Computed values

* ordered MnNi$_2$Ga$_{0.5}$Al$_{0.5}$ (P4/mmm): DFT-r2SCAN reflectance at 450 nm 44 %, reflectance at 550 nm 47 %, reflectance at 633 nm 47 %, reflectance at 650 nm 48 %